Simulation summary

DFT-LDA gives the (001) facet of Ca2MgS3 (space group Immm, orthorhombic) (11.6 Å film) an ionisation energy of 4.55 eV.